{"compound": "amorphous InGaZnO4 of low density (5.24 g/cm³)", "system": "O atom (bonded to 2 In and 1 Zn; to 2 In and 2 Zn without the defect; 2.39 Å from the defect) at an O vacancy holding one H (charge -1; as H on metal; the missing O was bonded to 2 In and 1 Zn; nearest metals In at 1.6 Å, In at 1.8 Å, Zn at 2.2 Å, Zn at 2.6 Å and In at 3.4 Å)", "method": "LAK on r²SCAN geometries", "remark": "such values missed their lab check; a learned potential made the glass; metals trap two of the electrons, and in HSE06 such forms are almost never as stable as charge +1", "oxygen-17 quadrupolar coupling C_Q [MHz]": 3.32}